Simulation summary

Compound & Symmetry & Method & Remark & Mean electron mass [m_e] \\
\hline
monoclinic MgCd2HgS4 & Cm, No. 8 & PBEsol & - & 0.13 \\
rhombohedral ZnNiTi2O6 & R3, No. 146 & PBE & doubtful & 3.11 \\
trigonal Cd3SSeTe & P3m1, No. 156 & mBJ & - & 0.19 \\
monoclinic W3MoSe7Te & Cm, No. 8 & rVV10 & doubtful: the k-points may have missed a band edge, or a crossing of bands & 0.60 \\